{"compound": "Cu₃Ni₂", "space_group": "R3̄m, #166", "system": "(101̄1)-oriented surface, slab thickness = 4.3 Å", "method": "DFT-r2SCAN", "remark": "doubtful: it includes the strain energy of another functional's geometry", "surface energy [J/m²]": 2.21}
{"compound": "Mg2CdZnS4", "space_group": "R3m", "system": "Sb substituting for S (next to 1 Mg and 3 Zn), 1 in 16", "method": "WC", "remark": "doubtful: it includes the strain energy of another functional's geometry", "substitution energy [eV]": 3.15}